Simulation summary

At the DFT-r2SCAN level, LaCu3Ga2 in Cmmm, no. 65 shows a 5d-projected local density of states at the Fermi level per eV per lanthanum atom of 0.69, a 4f-projected local density of states at the Fermi level per eV per lanthanum atom of 0.096, a 3d-projected local density of states at the Fermi level per eV per copper atom of 0.10, a 4s-projected local density of states at the Fermi level per eV per gallium atom of 0.035 and a 4p-projected local density of states at the Fermi level per eV per gallium atom of 0.42.
At the r2SCAN+rVV10 shifted to the HSE06 gap level, C31H34Co3O6P3 in P1, no. 1 shows a lowest photon energy with direct absorption coefficient α_dir ≥ 1 μm⁻¹ of 3.20 eV, a calculated offset of the absorption onset above the band gap of 0.00 eV, a lowest photon energy with direct absorption coefficient α_dir ≥ 10 μm⁻¹ of 3.20 eV, an α_direct at λ = 589 nm of 0.00 per μm and a photovoltaic efficiency limit of a 0.5 μm film from direct optical transitions of 1.1 %.
At the DFT-HSE06 level, Co3W(PO4)6 in P1, no. 1 shows a calculated E_gap of 0.39 eV.
According to DFT-r2SCAN, LaY2PuS4 in P2/m, no. 10 has an electric field gradient (EFG) V_zz at lanthanum nuclei of 1.66 ×10²¹ V/m², a η_Q(La) of 0.78, a La quadrupolar coupling constant C_Q (absolute value) of 8.28 MHz and a highest-frequency La NQR line of 1.66 MHz.